First-principles data

wurtzite Al₀.₆₇Sc₀.₃₃N with substitutional Mg (8.33% of cations) and substitutional O (8.33% of anions), no applied stress, one SQS realization with cell contents Al₂₈Sc₁₆Mg₄N₄₄O₄, uniformly poled (one domain) | GGA-PBEsol (remark: not checked against measurements) | piezoelectric tensor element e33 3.11 C/m2 | piezoelectric tensor element e31 -0.86 C/m2 | piezoelectric tensor element e15 -0.23 C/m2 | effective piezoelectric stress coefficient e31,f of a clamped film -3.43 C/m2